formula  space group  system  method  magnetization M [Bohr magnetons per atom]
trigonal Fe2Co3Ga  P-3m1  (10-10)-oriented surface, film 6.9 angstroms in thickness  HSE06 hybrid DFT  2.0